Calculated properties

| Crystal | Space group | System | Theory | Remark | Result |
|---|---|---|---|---|---|
| 1H-MoS<sub>2</sub> monolayer, free-standing, with one top-side S point vacancy and one Bi atom | - | adsorption from the upper side, relaxed | r²SCAN+rVV10 | this method missed its lab check | height relative to the layer mid-plane (negative below) 2.18 Å |
| SiO2 on Si(001) under 1.5% biaxial tension | - | Si atom (bonded to 3 O at 1.62 to 1.64 Å and 1 Si at 2.42 Å; 1.2 Å from the defect's centre; 3.2 Å into the amorphous SiO2 from the interface) at an O vacancy (charge 0; 2.6 Å into the amorphous SiO2 from the interface) in a stack | r²SCAN ΔSCF on HSE06 geometries | atoms' shifts narrowly missed their lab check; one small model of the interface; the frozen core made Si's shifts 12% too large in test molecules | Si 2p core-level shift relative to the same atom in the defect-free structure -0.80 eV |
| OH- and H-passivated Si(100)-2×1 (one of each per dimer, OH lining one side of the row and H the other) | - | C atom (in C5H2F6O2; bonded to O and 2 C, and to Si of the surface) of reacted hexafluoroacetylacetone (enol) (inserted into a surface Si-Si bond), θ = 0.85 nm⁻² | PBEsol ΔSCF on r²SCAN+rVV10 geometries | not checked against measurements; other products may be lower | XPS chemical shift of C 1s referenced to C bound to O and 2 C in gaseous Hhfac, with bond lengths to heavy atoms of 1.31, 1.36 and 1.52 Å -2.99 eV |
| an isolated pair of neutral Be and Ru atoms | - | lowest electronic state found, relative to the separate atoms | scalar-relativistic PBE0 | not checked against measurements | interatomic potential energy U(r) at r = 1.5 Å 0.538 eV; interatomic potential energy U(r) at r = 1.6 Å -0.641 eV; interatomic potential energy U(r) at r = 1.8 Å -1.658 eV |
| hydroxyl-terminated beta-Ga<sub>2</sub>O<sub>3</sub>(010) with 5.8 terminal and 5.8 bridged OH per nm² | - | band of the O-H stretch of hydrogen-bonded OH bonded to two Ga (the 2nd highest in wavenumber of 4 such; 2 modes per cell), supercell cross-section 1.4 nm² | r²SCAN+rVV10 | not checked against measurements; noisy force constants | IR intensity per cell from the dynamic dipole normal to the surface 130 km/mol |
| amorphous InGaZnO4 of low density (5.53 g/cm³) | - | Zn atom (bonded to 4 O at 1.87 to 2.04 Å), defect-free, quenched sample 3 | LAK on r²SCAN geometries | such values missed their lab check; a learned potential made the glass | ⁶⁷Zn quadrupolar coupling constant C_Q 28.9 MHz |
| the reaction HI* → H* + I* on Si-terminated tetragonal MoSi2(112) precovered with 14.5 O per nm² | - | 1.24 nm² cell | harmonic transition-state theory on rev-vdW-DF2 | this method missed its lab check on clean surfaces' barriers; the surface itself rearranges; the layer has a lower arrangement that the search missed; may include a further rebuilding of the surface; the products may have a lower form, or attract | base-10 logarithm of the per-site reverse rate constant in s⁻¹ at 300 °C and unit coverages -0.7 |
| amorphous HfO<sub>2</sub> with 6.7 OH/nm² after adsorption of 1.7 HF/nm² | - | 1.20 nm^2 surface supercell | r²SCAN+rVV10 | a rebuilt layer, which a real surface needn't reach; one patch of a glass that a learned potential made | ⟨q<sub>Bader</sub>⟩ before modification, surface Hf sites taking up 1 added F 2.71 e; mean Bader charge of surface Hf bonded to 1 added F, after modification 2.76 e; average backbond length to O before the modification for surface Hf bound to 1 of the added F (intact backbonds only) 2.107 Å; avg. Hf-O back bond length, modified surface, intact bonds, surface Hf with 1 added F 2.163 Å |
| wz-AlN:Zn,Zr with 16.7% Zn and 16.7% Zr as percentages of all cation sites | - | single-domain, fully relaxed Al<sub>32</sub>Zn<sub>8</sub>Zr<sub>8</sub>N<sub>48</sub> supercell, one special quasi-random structure | DFT (PBEsol) | the same calculation in r2SCAN+rVV10 missed its lab check | piezoelectric strain coefficient d<sub>33</sub> 15.1 pm/V; piezoelectric strain coefficient d<sub>31</sub> -5.9 pm/V; piezoelectric strain coefficient d<sub>15</sub> -4.0 pm/V; d33,f piezo coefficient of a clamped thin film (c-axis direction) 9.18 pm/V |
| gas-phase dissociation AlH(tBu)⁻ → AlH + tBu⁻ | - | - | ωB97M-V//ωB97X-D3(BJ) | not checked against measurements | E<sub>diss</sub> at 0 K 2.57 eV |
| non-crystalline SiO<sub>2</sub> with 4.1 surface OH groups per square nanometer | - | (cyclopentadienyl)tris(dimethylamido)hafnium adsorbed on a full inhibitor layer of 2,2,6,6-tetramethyl-3,5-heptanedione (enol) (bound by Hthd + OH* → C11H19O2* + H2O; 1.4 per nm²), simulation cell cross-section 1.45 nm² | ωB97M-V//r²SCAN+rVV10 | not checked against measurements; one patch of a glass that a learned potential made; the reference layer relaxed to a lower form; the slab has a lower form | energy of molecular adsorption, with negative values meaning bound -1.07 eV |
| NbC | Fm-3m | Mo diffusion by exchange with a vacancy, replacing niobium, with a niobium-site vacancy as its partner | PBEsol on r²SCAN geometries | the same calculation in r2SCAN missed its lab check; the ideal crystal is unstable in this method | Q at fixed vacancy concentration 4.78 eV |